HCl-modified monoclinic HfO$_{2}$($\bar{1}$11) (0.8 HCl/nm², starting from the bare surface), recoil ejection of HfCl from the surface, kick along the outward normal to the group HfCl as a whole with ligands that it shared with its neighbours, which has 6 Hf-O and 2 Cl-Hf bonds to the surface and whose Hf lies 1.82 Å below the highest atom, 1.31 nm² cell at 0 K, one trajectory after a recoil of 22.91 eV by r²SCAN molecular dynamics => ΔPE at 11.8 fs 2.03 eV, ΔPE at 23.8 fs 4.57 eV, ΔPE at 37.3 fs 6.70 eV, ΔPE at 52.3 fs 8.83 eV, ΔPE at 68.8 fs 9.99 eV, ΔPE at 88.3 fs 11.69 eV